Simulation summary

rev-vdW-DF2 gives CoPb₂O₂Cl₂ (space group I4/mmm) a net spin moment of 0.33 μB per atom.

r2SCAN+rVV10 predicts that VTiS₂Se₂ (space group P3̄m1) has a net spin moment of 0.17 μB per atom.

BEEF-vdW predicts that BiIn₂IrO₈ (space group Cmmm) has a net spin moment of 0.15 μB per atom.

LAK gives LaFe2Ga (space group P63/mmc) (on the lattice of LaFe2Si) a net spin moment of 1.06 μB per atom.

optB88-vdW gives PtCo₂W (space group I4/mmm) (at p = 5 GPa) a net spin moment of 0.00 μB per atom.

PBEsol gives CdCoFe (space group P3m1) (at the lattice parameters of FeCoIn) a net spin moment of 1.28 μB per atom.

AM05 gives ZnIr₂Mn (space group Fm3̄m) (remark: not the ground state) a net spin moment of 0.78 μB per atom.

PBEsol predicts that HgFeCd₂Te₄ (space group Pmm2) has a net spin moment of 0.00 μB per atom.

PBEsol gives Mo6CoMn2Ni3 (space group P4mm) (remark: doubtful) a net spin moment of 0.28 μB per atom.

OFR2 predicts that Co₄SrBaO₈ (space group P3̄) (+3% [0001] uniaxial strain) has a net spin moment of 0.00 μB per atom.

mBEEF gives Mn2CuC (space group R-3m) (on the lattice of Mn2ZnC) a net spin moment of 1.40 μB per atom.

mBJ gives Mn₂SrF₆ (space group P3̄1m) a net spin moment of 1.11 μB per atom.